## interstitial oxygen in low-density amorphous InGaZnO4 (5.53 g/cm³), at a site where it rests at charge 0 as a peroxide ion, with O bonded to Ga at 1.99 Å, Zn at 2.10 Å, Zn at 2.43 Å, and O bonded to Zn at 1.98 Å, Zn at 2.01 Å
DFT-HSE06 results
remark: a learned potential made the glass; not checked against measurements, and a related check on crystals missed; the RPA puts such levels lower in energy; one site in one model
transition level ε(0/2−) measured down from the CBM: 1.00 eV